Calculated properties

## Ga adatom on free-standing graphene with a tetravacancy (one C and its three nearest neighbours removed)
rev-vdW-DF2 on r2SCAN+rVV10 geometries results
remark: the same calculation in r2SCAN+rVV10 missed its lab check
E_ads at the most favorable site, referenced to the isolated atom, positive for binding: 2.48 eV
saddle-point energy for permeation relative to the free atom: -0.14 eV
energy at the most stable site relative to an adatom on the pristine sheet: -1.46 eV
E_TS for penetration vs. adatom on the pristine sheet: 0.87 eV

## single Ti atom on freestanding 1T-TiS2 monolayer with one S vacancy in the top S layer
RPBE on r2SCAN+rVV10 geometries results
remark: the same calculation in r2SCAN+rVV10 missed its lab check; a lower state that displaces an atom of the sheet isn't counted
E_ads at the most favorable site, referenced to the isolated atom, positive for binding: 4.87 eV
energy at the most stable site relative to an adatom on the pristine sheet: 0.46 eV

## single Na atom on unsupported 1H-phase WS2 monolayer with a pore left by removing one W and its full shell of six S
r2SCAN+rVV10 results
remark: this method missed its lab check; the empty opening is metastable
E_ads at the most favorable site, referenced to the isolated atom, positive for binding: 3.25 eV
relative energy of the deepest site (zero: Na atom in its bulk): -2.12 eV
energy at the most stable site relative to an adatom on the pristine sheet: -2.20 eV

## Cu in Fm-3m, #225, interstitial hydrogen atom paired with a substitutional phosphorus atom on the copper site, 108-site supercell
RPBE on rescaled r2SCAN geometries results
remark: not checked against measurements
maximum binding energy among the configurations examined (attraction positive): 0.005 eV

## lone molybdenum atom on a free-standing one-layer 1H-MoSe2 membrane with a small pore of two neighbouring missing Se columns
RPBE on r2SCAN+rVV10 geometries results
remark: the same calculation in r2SCAN+rVV10 missed its lab check
E_ads at the most favorable site, referenced to the isolated atom, positive for binding: 4.46 eV
saddle-point energy for permeation relative to the free atom: -3.61 eV
energy at the most stable site relative to an adatom on the pristine sheet: -3.99 eV
E_TS for penetration vs. adatom on the pristine sheet: -3.14 eV

## Cr (single atom) / pristine free-standing graphene
r2SCAN+rVV10 results
remark: this method missed its lab check
E_ads at the most favorable site, referenced to the isolated atom, positive for binding: 0.42 eV
saddle-point energy for permeation relative to the free atom: 7.50 eV
relative energy of the deepest site (zero: Cr atom in its bulk): 3.33 eV
saddle-point energy for Cr permeation through the sheet, relative to bulk Cr: 11.25 eV

## Mo in Im-3m, #229, complex of substitutional Al_Mo with off-centre F_Mo, 108-site supercell, 1.91 Å apart, on lattice sites 3.15 Å apart, sharing 4 host neighbours, F beside 4 Mo
r2SCAN results
remark: this method missed its lab check on indium's pairs in Cu and Ag; may include binding to the vacancy beside F
binding energy E_b (positive values indicate an attractive interaction): 0.076 eV

## CuAl2 in I4/mcm, #140, C_i-O_i defect pair, θ phase structure, 96-site supercell
RPBE on rescaled r2SCAN geometries results
remark: not checked against measurements
maximum binding energy among the configurations examined (attraction positive): 0.086 eV

## Ir adatom on free-standing 1L 1H-TaS2 with one top-face S atom exchanged for O
r2SCAN+rVV10 on rev-vdW-DF2 geometries results
remark: this method missed its lab check; noisy, as this method makes the sheet falsely magnetic
E_ads at the most favorable site, referenced to the isolated atom, positive for binding: 6.71 eV
saddle-point energy for permeation relative to the free atom: -3.26 eV
energy at the most stable site relative to an adatom on the pristine sheet: -1.57 eV
E_TS for penetration vs. adatom on the pristine sheet: 1.89 eV

## Al in Fm-3m, #225, interstitial-substitutional O-S pair, with S replacing Al and displaced from the ideal lattice site,, 108-site supercell, 2.94 Å apart, sharing 1 host neighbour, O beside 4 Al, S beside 3 Al
r2SCAN results
remark: not checked against measurements; may include binding to the vacancy beside S
binding energy E_b (positive values indicate an attractive interaction): 0.269 eV

## one calcium atom on an unsupported, defect-free monolayer of 1H-MoS2
RPBE on r2SCAN+rVV10 geometries results
remark: the same calculation in r2SCAN+rVV10 missed its lab check
E_ads at the most favorable site, referenced to the isolated atom, positive for binding: 0.75 eV
saddle-point energy for permeation relative to the free atom: 5.85 eV

## single titanium atom on free-standing graphene with a four-atom vacancy centred on one C with its three neighbours, its 6 edge atoms each bonded to one H
rev-vdW-DF2 on r2SCAN+rVV10 geometries results
remark: the same calculation in r2SCAN+rVV10 missed its lab check
E_ads at the most favorable site, referenced to the isolated atom, positive for binding: 3.06 eV
saddle-point energy for permeation relative to the free atom: -2.87 eV
energy at the most stable site relative to an adatom on the pristine sheet: -1.29 eV
E_TS for penetration vs. adatom on the pristine sheet: -1.10 eV

## Rh single atom on defective free-standing graphene with one C vacancy
rev-vdW-DF2 on r2SCAN+rVV10 geometries results
remark: the same calculation in r2SCAN+rVV10 missed its lab check
E_ads at the most favorable site, referenced to the isolated atom, positive for binding: 8.40 eV
saddle-point energy for permeation relative to the free atom: -4.73 eV
energy at the most stable site relative to an adatom on the pristine sheet: -6.63 eV
E_TS for penetration vs. adatom on the pristine sheet: -2.96 eV

## one Nb atom on free-standing pristine monolayer 1T-HfS2
r2SCAN+rVV10 results
remark: this method missed its lab check; may not be converged
E_ads at the most favorable site, referenced to the isolated atom, positive for binding: 4.44 eV
saddle-point energy for permeation relative to the free atom: -1.34 eV
relative energy of the deepest site (zero: Nb atom in its bulk): 2.32 eV
saddle-point energy for Nb permeation through the sheet, relative to bulk Nb: 5.42 eV

## one scandium atom on free-standing monolayer 1H-MoSe2 with one molybdenum vacancy
rev-vdW-DF2 on r2SCAN+rVV10 geometries results
remark: the same calculation in r2SCAN+rVV10 missed its lab check
E_ads at the most favorable site, referenced to the isolated atom, positive for binding: 9.92 eV
energy at the most stable site relative to an adatom on the pristine sheet: -8.03 eV

## single Mn atom on suspended h-BN monolayer with a tetravacancy centred on one N whose 6 edge atoms are each terminated by one H
rev-vdW-DF2 on r2SCAN+rVV10 geometries results
remark: the same calculation in r2SCAN+rVV10 missed its lab check
E_ads at the most favorable site, referenced to the isolated atom, positive for binding: 0.22 eV
saddle-point energy for permeation relative to the free atom: 0.84 eV
energy at the most stable site relative to an adatom on the pristine sheet: -0.06 eV
E_TS for penetration vs. adatom on the pristine sheet: 1.00 eV

## 1H-MoS2 monolayer, free-standing, with two side-by-side S vacancies in the upper S plane and one Au atom
rev-vdW-DF2 on r2SCAN+rVV10 geometries results
remark: the same calculation in r2SCAN+rVV10 missed its lab check
E_ads at the most favorable site, referenced to the isolated atom, positive for binding: 3.02 eV
saddle-point energy for permeation relative to the free atom: 1.99 eV
energy at the most stable site relative to an adatom on the pristine sheet: -2.12 eV
E_TS for penetration vs. adatom on the pristine sheet: 2.89 eV

## one Au atom on free-standing monolayer 1T-SnS2 with two S vacancies, one in each face and as close as they can be
RPBE on r2SCAN+rVV10 geometries results
remark: the same calculation in r2SCAN+rVV10 missed its lab check
E_ads at the most favorable site, referenced to the isolated atom, positive for binding: 1.78 eV
saddle-point energy for permeation relative to the free atom: -0.84 eV
energy at the most stable site relative to an adatom on the pristine sheet: -0.91 eV
E_TS for penetration vs. adatom on the pristine sheet: 0.03 eV

## isolated Ag atom on defective free-standing ML InSe (one V_Se, upper face)
RPBE on r2SCAN+rVV10 geometries results
remark: the same calculation in r2SCAN+rVV10 missed its lab check
E_ads at the most favorable site, referenced to the isolated atom, positive for binding: 0.98 eV
saddle-point energy for permeation relative to the free atom: 0.40 eV
energy at the most stable site relative to an adatom on the pristine sheet: -0.73 eV
E_TS for penetration vs. adatom on the pristine sheet: 0.65 eV

## Ta in Im-3m, #229, H_i-N_i defect pair, 108-site supercell, 2.57 Å apart, sharing 2 host neighbours, H beside 4 Ta, N beside 6 Ta
RPBE on rescaled r2SCAN geometries results
remark: not checked against measurements
binding energy E_b (positive values indicate an attractive interaction): -0.077 eV

## one Zr atom on defect-free freestanding single-layer 1T-ZrS2
RPBE on r2SCAN+rVV10 geometries results
remark: the same calculation in r2SCAN+rVV10 missed its lab check; may not be converged
E_ads at the most favorable site, referenced to the isolated atom, positive for binding: 5.26 eV
saddle-point energy for permeation relative to the free atom: -3.10 eV

## Li adatom on free-standing graphene with a hexavacancy (one six-membered ring missing) whose 6 rim atoms are replaced by O
r2SCAN+rVV10 results
remark: this method missed its lab check
E_ads at the most favorable site, referenced to the isolated atom, positive for binding: 1.96 eV
relative energy of the deepest site (zero: Li atom in its bulk): -0.34 eV
energy at the most stable site relative to an adatom on the pristine sheet: -0.58 eV

## single Nb atom on freestanding monolayer h-BN with a divacancy
rev-vdW-DF2 on r2SCAN+rVV10 geometries results
remark: the same calculation in r2SCAN+rVV10 missed its lab check
E_ads at the most favorable site, referenced to the isolated atom, positive for binding: 9.41 eV
saddle-point energy for permeation relative to the free atom: -8.33 eV
energy at the most stable site relative to an adatom on the pristine sheet: -8.37 eV
E_TS for penetration vs. adatom on the pristine sheet: -7.29 eV

## Ir in Fm-3m, #225, interstitial N-N pair, 108-site supercell
RPBE on rescaled r2SCAN geometries results
remark: not checked against measurements; the interaction reaches far, so further shells and periodic images may matter
maximum binding energy among the configurations examined (attraction positive): 0.308 eV